| formula | space group | system | method | remark | result |
|---|---|---|---|---|---|
| arsenic triselenide (As2Se3) | C2/m | magnesium-for-arsenic substitution, Wyckoff position 4i, 6-fold coordinated by Se, average bond length 2.68 Å | r2SCAN+rVV10 with HSE06 band edges | this method missed its lab check | highest stable charge state 0.00 e; lowest stable charge state q -1 e |
| a-InGaZnO4 obtained at a quenching rate of 3 K ps⁻¹ | - | O atom (bonded to 3 In and 1 Zn at 2.06 to 2.29 Å), quenched sample no. 8, free of defects | r2SCAN | such values missed their lab check; a learned potential made the glass | C_Q (e²qQ/h) of ¹⁷O 4.91 MHz; quadrupolar asymmetry parameter ηQ 0.48 |
| α-cristobalite SiO2(101) surface with 4.9 F atoms per nm² | - | recoil ejection of F from the surface, 8.315 eV primary knock-on atom F in the topmost position, 1 F–Si bond to the slab, directed along the normal toward vacuum, 1.63 nm² cell, 0 K, one simulation | r2SCAN molecular dynamics | - | force pulling the F atom back toward the surface at 6.14 fs 5.16 eV/Å; force pulling the F atom back toward the surface at 13.64 fs 4.10 eV/Å; force pulling the F atom back toward the surface at 23.45 fs 2.31 eV/Å; force pulling the F atom back toward the surface at 33.95 fs 1.17 eV/Å; force pulling the F atom back toward the surface at 49.29 fs 0.64 eV/Å; force pulling the F atom back toward the surface at 66.99 fs 0.32 eV/Å |
| Al-doped m-Hf0.5Zr0.5O2 (P21/c), 6.25 cat% Al, with 1.56% compensating O vacancies | - | coherent with the (001) plane of the polar phase at 0% biaxial strain, in its own most stable orientation, one SQS supercell (Hf15Zr15Al2O63) | HSE06 on r2SCAN+rVV10 geometries | not checked against measurements | film energy relative to the polar orthorhombic phase (Pca2_1) film -46.5 meV per formula unit |
| I adsorbed on clean RuAl(110), coverage 1.0 nm⁻² | - | reaction HI(g) → I(surface) + 1/2 H2(g), 1.00 nm² supercell | r2SCAN+rVV10 | this method missed its lab check; its electronic state is in doubt; r2SCAN+rVV10's magnetism here may be an artefact | mean reaction energy between zero coverage and this coverage -2.27 eV |
| c-silicon | - | complex of nitrogen on a lattice site and a nitrogen interstitial defect, charge 0, C2 symmetry, local vibrational mode: the highest of 4, shared by the defect's N and N | PBEsol at r2SCAN's lattice | - | harmonic wavenumber for a supercell of 64 lattice sites with single-k-point sampling 780 1/cm |
| a free-standing (112) film of 8 cation layers cut from tetragonal (P42/nmc) HfO2 | - | indexed on a 3.6 × 3.6 × 5.2 Å cell, with 5 H2O taken up on each face per 36 Å² cell | r2SCAN+rVV10 | not checked against measurements; the film left that phase as it relaxed, and what it became depends on the search | surface excess energy per unit area relative to the parent crystal and gaseous H2O at 0 K, averaged over both sides -1.240 J/m^2; E_rel w.r.t. monoclinic P21/c bulk and H2O(g) at 0 K -224.0 meV per cation |
| a-Ga-Zn-O (cation ratio Ga:Zn = 2:1) | - | Ga atom (bonded to 4 O; 3.60 Å from the defect) at an O vacancy holding one H (charge -1; as H on metal; the missing O was bonded to 2 Ga and 2 Zn; nearest metals Ga at 1.1 Å, Ga at 1.7 Å, Zn at 2.5 Å, Ga at 3.2 Å and Zn at 3.4 Å) | LAK on r2SCAN geometries | such values missed their lab check; a learned potential made the glass; metals trap two of the electrons, and in HSE06 such forms are almost never as stable as charge +1; includes a lasting rearrangement of the glass | ⁷¹Ga C_Q 20.9 MHz |